When a free-standing HfO<sub>2</sub> slab (parent phase: monoclinic P21/c, orientation: (-111), cation layers: 5) (3 HCl(ads) per side per cell, cell area 44 Å²) is calculated with PBEsol on r2SCAN+rVV10 geometries (remark: not checked against measurements; sensitive to the arrangement of H), the absolute difference in E<sub>vac</sub> between the top and bottom surfaces is 0.00 eV.
When a free-standing (100) film of 6 cation layers cut from antipolar orthorhombic (Pbca) Hf0.5Zr0.5O2 (indexed on a 10.0 × 5.2 × 5.1 Å cell, Hf and Zr in alternate planes, with 3 H2O taken up on each face per 27 Å² cell) is calculated with HSE06 on r2SCAN+rVV10 geometries (remark: not checked against measurements; some molecules are loosely bound and turn easily; sensitive to the arrangement of H), the absolute difference in E<sub>vac</sub> between the top and bottom surfaces is 1.39 eV and the Δ(E<sub>vac</sub> − E<sub>VBM</sub>) relative to the bare film (bulk VBM, mean of the two faces) is -0.59 eV.
When a free-standing (110) film of 6 cation layers cut from tetragonal (P42/nmc) ZrO2 (indexed on a 3.6 × 3.6 × 5.2 Å cell, with 1 HF taken up on each face per 26 Å² cell) is calculated with HSE06 on r2SCAN+rVV10 geometries (remark: not checked against measurements; it may have no barrier to the lower form; sensitive to the arrangement of H; only metastable), the absolute difference in E<sub>vac</sub> between the top and bottom surfaces is 0.01 eV and the Δ(E<sub>vac</sub> − E<sub>VBM</sub>) relative to the bare film (bulk VBM, mean of the two faces) is -0.03 eV.
We ran r2SCAN on r2SCAN+rVV10 geometries on a freestanding anatase-phase (I41/amd) TiO<sub>2</sub> nanosheet with (101) faces and 4 cation layers (2×1 slab, coverage of 1 H<sub>2</sub>O per 39 Å² on each face) (remark: not checked against measurements; sensitive to the arrangement of H) and found that its absolute difference in E<sub>vac</sub> between the top and bottom surfaces is 0.00 eV.